At the r²SCAN level, V5TaC4 (C2/m) shows a mass that the first step takes up as Cu of 42.0 %.